compound; case; theory; ²⁷Al CQ [MHz]; η_EFG; Voronoi atomic spin population ρ [electrons]; spin-up minus spin-down s occupation in the atom's PAW sphere [electrons]; p-projected spin magnetization within the atom's PAW sphere [electrons]
AlN; Ge-Ti pair (Ge_Al–Ti_Al), charge +1, spin 1/2, about Cs symmetry, nucleus: Al with 4 N at 1.87 to 1.90 Å, 3.16 Å from the atom with the most spin, mean of 2 alike; HSE06; 2.15; 0.84; 0.003; 0.001; 0.001